DFT results

Compound & Case & Functional & Remark & Result \\
\hline
aqueous conversion of [In(C2H8N2)2(H2O)2]³⁺ (octahedral, singlet, ligand bound by 4 amine N) to [In(C2H8N2)(C2H9N2)(OH)(H2O)2]³⁺ (octahedral, singlet, ligand bound by 3 amine N, protonated at amine N) & balanced by liquid water; ligand, in any protonation state: ethylenediamine & LC-ωPBE-D3(BJ)/SMD//B3LYP-D4 with no outer waters & not checked against measurements & standard-state Gibbs free energy change (25 °C) 21.1 kJ/mol \\
Yb(C5H5)3 in solid form & molecules packed in space group P212121, Z(primitive) = 4 & rev-vdW-DF2 & this method missed its lab check on differences between like compounds; probably too high, as the crystal has no thermal expansion or disorder & ΔS_sub(298 K, 1 bar) 203 J/(mol K) \\
a shorted capacitor of tetragonal (P4mm) PbZr0.5Ti0.5O3 (001) between Al(001) electrodes & 17 cation planes thick, ending in PbO, ordered alloy, fcc Al strained to fit the film, abrupt single-domain model & TASK on r²SCAN+rVV10 geometries & not checked against measurements; an electrode reconstructed & E_⊥ in the film (normal to the film plane, negative if opposing P) -2.6 MV/cm \\
polar o-HfO2 co-doped on the cation sublattice with La (12.5%) and Ta (12.5%) & fully relaxed (zero stress), one Hf24La4Ta4O64 SQS realization, single ferroelectric domain, Voigt axes 1 ∥ long lattice vector and 3 ∥ P counted from fluorite & r²SCAN+rVV10 & not checked against measurements; the polar phase is strongly distorted & elastic tensor component C44 75 GPa; elastic tensor component C55 34 GPa; elastic tensor component C66 80 GPa \\
O(2×2)/Ru(0001) surface with hcp-site O at 1/4 ML coverage & B atom (bonded to 3 Cl, and to Ru of the surface) of intact adsorbed BCl3, at a coverage of 0.99/nm² & PBEsol ΔSCF on r²SCAN+rVV10 geometries & its lab check passed, but had no case like this; at best metastable, as a reacted form is lower & binding energy of the B 1s photoemission line (zero at the Fermi level, calibrated using one measured line) 191.17 eV \\
gaseous Ir(O)H & name: hydridooxoiridium & CCSD(T)//ωB97X-D3(BJ) & not checked against measurements & vertical ionisation energy (VIE) 9.41 eV; adiabatic ionisation potential (AIP) 9.38 eV; vertical electron affinity 1.87 eV; adiabatic EA 2.13 eV; vertical detachment energy of the anion 2.31 eV \\
borophosphosilicate glass with a 3:2:14 molar ratio of boron to phosphorus to silicon (model composition Si28B6P4O75) & reaction B-O + HCl → B-Cl + H-O of one molecule with one B-O bond, for one 1.37 Å B–O bond chosen for a low-energy transition state, attacked B bonded to 3 O, leaving O bonded to 1 B and 1 Si with a bond angle of 118° & transition-state theory on r²SCAN+rVV10 & not checked against measurements; the glass is a bond-switching model; the attacked bond doesn't fully break; no tunnelling or back reaction & log₁₀ A (pre-exponential factor A in s⁻¹, with zero-point correction, 25 °C) 12.8; log10 rate coefficient (s⁻¹, molecule already at the bond, 400 °C) 2.7; log10 per-bond rate (s⁻¹, equilibrated with 1 bar of gas, 400 °C) -0.3; log₁₀ A (pre-exponential factor A in s⁻¹, with zero-point correction, 400 °C) 12.6; log10 rate coefficient (s⁻¹, molecule already at the bond, 900 °C) 6.9; log10 per-bond rate (s⁻¹, equilibrated with 1 bar of gas, 900 °C) 2.3 \\
bilayer of WSSe (Se-W-S from the bottom) on MoSSe (S-Mo-Se from the bottom) in AbA BaB stacking & sites labeled bottom to top, uppercase for anions and lowercase for cations, strained to the same lattice parameter & rev-vdW-DF2 & not checked against measurements; sensitive to the choice of valence shells & distance from the top atomic plane of the lower layer to the bottom atomic plane of the upper layer 3.195 Å \\
SnBr + Br⁺ + 2e⁻ channel in the electron ionization of gas-phase SnBr2 & - & ωB97M-V//ωB97X-D3(BJ) & not checked against measurements & thermochemical threshold E_th(0 K) 14.95 eV \\
hexagonal MoSi2 & Ta_i defect & DFT-HSE06 & the guest may have taken a host atom's site & shortest Ta–Mo separation, defect charge +1 2.45 Å; shortest Ta–Mo separation, defect charge -1 2.53 Å \\
amorphous indium gallium zinc oxide with an atomic ratio of In:Ga:Zn = 3:1:2 & Ga atom (bonded to 4 O; 3.95 Å from the defect) at interstitial H (charge -1; as H on metal; nearest metals In at 1.7 Å, Ga at 2.9 Å, In at 3.0 Å, In at 3.4 Å and In at 3.4 Å) & DFT-r2SCAN & not checked against measurements; a learned potential made the glass; usually not the lowest form at this charge; without the cell's charged background, about 0.2 eV higher per unit of positive charge; with the core hole its sign may differ & Ga 1s binding energy shift without final-state effects, relative to the Ga average in the defect-free film 0.33 eV; initial-state chemical shift of the Ga 1s XPS binding energy from the same atom's defect-free value -0.03 eV \\
clean Si(001)-(2×1) surface with P as the topmost atomic layer & neutral Ge atom on Si's site, lateral cell area of 2.36 nm² & r²SCAN+rVV10 & - & mean length of the Ge atom's bonds to the host (in the ninth atomic layer) 2.39 Å \\